Calculated properties

non-crystalline HfO2 (OH coverage 6.7 nm⁻²) carrying the Ru(chd)(CO)2* fragment of Ru(chd)(CO)3 → Ru(chd)(CO)2* + CO, reaction Ru(chd)(CO)2* + H2 → RuH(CO)2(chd·H)* (and then RuC8H10O2 leaves to the gas), simulation cell cross-section 1.19 nm² by ωB97M-V//r2SCAN+rVV10 (remark: not checked against measurements; one patch of a glass that a learned potential made) → reaction energy to the adsorbed products, relative to the separated reactants -0.37 eV, reaction energy from the separated reactants to the separated products 0.73 eV, E_des of the gaseous product 1.10 eV